Co7Ni (space group P-3m1) by r2SCAN meta-GGA -> formation energy from the elements 0.01 eV/atom
powellite (CaMoO4) by r2SCAN+U -> formation energy from the elements -2.66 eV/atom [measured: formation enthalpy = -1546 kJ/mol (tetragonal, 298 K)]
L21 Rh2MnGe by r2SCAN meta-GGA -> mass per unit volume 10.07 g/cm^3, energy relative to competing phases -15 meV atom⁻¹, cohesive energy (E_coh) 5.08 eV/atom, density of states at the Fermi energy 0.28 per eV per atom
FeAg7O2 (space group R-3m) by r2SCAN meta-GGA -> mean atomic volume 15.3 Å^3/atom
HfSnO4 (space group #115) by HSE06 hybrid DFT -> theoretical smallest direct gap 3.76 eV, mass per unit volume 8.88 g/cm^3, energy relative to competing phases 126 meV atom⁻¹
CsFeVSe4 (space group #82) by r2SCAN meta-GGA -> mass per unit volume 4.33 g/cm^3, cohesive energy (E_coh) 3.78 eV/atom
NaBaLaTe3 (space group #63) by GGA-PBE -> net spin moment 0.00 μB per atom
K2InCl3 (space group #65) by r2SCAN+rVV10 -> mass per unit volume 3.14 g/cm^3, energy relative to competing phases 65 meV atom⁻¹, cohesive energy (E_coh) 3.22 eV/atom
Ag2Mn3O8 (space group #5) by r2SCAN+U -> max. atomic moment 2.65 μ_B, magnetic polarization J 0.55 T, energetic preference for ferromagnetism over the lowest-lying alternative ordering 3 meV per magnetic atom
Zr2As (space group P63/mmc) by r2SCAN meta-GGA -> theoretical band-gap energy 0.00 eV
Ba2CuTaO6 (space group #225) by r2SCAN meta-GGA -> theoretical smallest direct gap 1.00 eV
YHfN2 (space group R-3m) by r2SCAN meta-GGA -> net spin moment 0.00 μB per atom